Within DFT-r2SCAN, interstitial B in V2N in P-31m (under 1 bar each of B2H6 and H2, if no compound forms) (remark: not checked against measurements; the lowest interstitial has a host atom off its site, which may take a high barrier to reach; in the undisturbed crystal it would dissolve less, bind to vacancies more strongly and perhaps move faster) is found to have a log₁₀ solubility of B (B/host atomic ratio) at 100 °C of -3.0.